Calculated properties

Bi6O12Te [R-3] by BSE on r2SCAN → linear dichroism of the O K edge 0.91 Mb, depth of the O K edge's first peak under the conduction band by the Bethe-Salpeter equation -0.2 eV